Calculations on a Si-on-Hf substitution adjacent to a Si-on-Hf substitution in polar orthorhombic HfO2 (Pca21, no. 29) (charge +1, spin 1/2, about C1 symmetry, nucleus: Hf with 7 O at 2.04 to 2.32 Å, 2.32 Å from the atom with the most spin) with PBEsol on HSE06 geometries (remark: a lower, rearranged state exists; the electron may be partly the host's own; the isotropic part lacks core polarization) yield a Hf-177 isotropic HFCC of -9.02 MHz and a ¹⁷⁷Hf anisotropic hyperfine parameter b (A∥ = a + 2b) of -0.39 MHz.